We ran r2SCAN on CP3S4Sc8 [R-3m, No. 166] and found that its ε1 at 633 nm is 7.8 and its imaginary permittivity ε″ at 633 nm is 5.2.

We ran r2SCAN on Sc4Pd15Bi [P4/mmm] and found that its Bi 6p PDOS per atom integrated over occupied states is 2.9 and its mean energy of the filled bismuth 6p states measured from the Fermi level is -4.64 eV.

We ran r2SCAN on Au5Ba5Zn2 [C2/m, No. 12] and found that its Drude plasma frequency is 2.75 eV, its root-mean-square Fermi velocity is 3.60 ×10⁵ m/s, its resistivity–mean free path product (ρλ) is 26.0 ×10⁻¹⁶ Ω m², its minimum plasma frequency is 2.66 eV, its max. plasma freq. is 2.87 eV and its electrical resistivity times electron mean free path (ρ·λ) for transport along the best axis is 23.5 ×10⁻¹⁶ Ω m².

When GaLa2Rh4Si3 [P-4m2, No. 115] is calculated with r2SCAN, the density of states at the Fermi level is 0.61 per eV per atom.

We ran r2SCAN on B2 HgMg and found that its volume-specific absorption cross-section σ_abs/V of a small sphere in H₂O (400–700 nm) is 15 μm²/μm³ and its volume-specific absorption cross-section σ_abs/V of a small sphere in H₂O (700–1350 nm) is 0.59 μm²/μm³.

When BiKSr [Pnma, No. 62] is calculated with HSE06, the theoretical minimum direct band gap is 1.27 eV, the theoretical band gap in the presence of spin-orbit coupling is 0.91 eV and the theoretical minimum vertical band gap in the presence of SOC is 0.91 eV.

When Al2Au2CaMg [P-3m1, No. 164] is calculated with r2SCAN, the reflectance at 450 nm is 49 %, the reflectance at 550 nm is 57 %, the reflectance at 633 nm is 64 % and the reflectance at 650 nm is 66 %.

We ran r2SCAN on In4Pd2Y3 [P-6, No. 174] and found that its density of states at the Fermi level is 0.37 per eV per atom.

We ran r2SCAN on K2UTiO6 [Fm-3m] and found that its highest O NQR frequency is 0.527 MHz.

When AlScY2 [P4/mmm, No. 123] is calculated with r2SCAN, the L* (CIELAB colour) is 79, the color coordinate a* is -1, the b* coordinate in CIELAB colour space is 8 and the metric chroma C*ab is 8.

We ran r²SCAN+rVV10 on HfNiTe [Cmcm, No. 63] and found that its ε1 at 633 nm is 11 and its imaginary permittivity ε″ at 633 nm is 10.

When In2Mg7Ni2 [Immm, No. 71] is calculated with r2SCAN, the bare intraband plasma frequency ħω_p is 5.66 eV, the minimum unscreened plasma energy over polarizations is 5.30 eV, the lowest bulk plasmon energy is 11.94 eV, the −ε1/ε2 at 633 nm is 0.21, the solar absorptance of an opaque sample is 31 % and the luminous transmittance of a 10 nm thick film is 14 %.